Task: estimate the HISS result for Ti₄ZnSiC₂ in P-6m2, #187.
Answer: calculated Eg 0.0 eV

Q: What does DFT-r2SCAN give for Pt₃Au₆ZnHg₂ in Cmm2, #35 (-2% biaxial strain parallel to (100))?
A: The calculated Eg is 0.0 eV.

Q: What does DFT-HSE06 give for Ti₄NiZn in P4/mmm, #123?
A: The calculated Eg is 0.0 eV.

Task: estimate the HLE17 result for TiRhBi in F-43m, #216.
Answer: calculated Eg 0.7 eV